DFT results

crystal & space group & functional & calculated band gap [eV] \\
\hline
Mn2CoPt2Pd3 & #38 & r2SCAN & 0.0 \\